DFT results

crystal & space group & system & functional & result \\
\hline
hydroxylated α-Al2O3(0001) termination with 15.3 μ-OH/nm² & - & O atom (in a molecule with no bond to the surface; bonded to C; accepting 2 H bonds from O) of intact adsorbed EtCOOH, surface coverage 0.73 nm⁻² & r2SCAN+rVV10 & d(O–C) 1.23 Å; d_min(H···A) for H-bonds accepted from O 1.97 Å; height along the surface normal, measured from the adsorbate-free slab's topmost heavy atom 2.5 Å \\
C & Fd-3m & Ge–O complex (Ge_{C}–O_{C}), Cs-symmetric defect, net charge -2 & PBEsol at r2SCAN's lattice & oxygen–carbon bond distance in the defect center 1.268 Å \\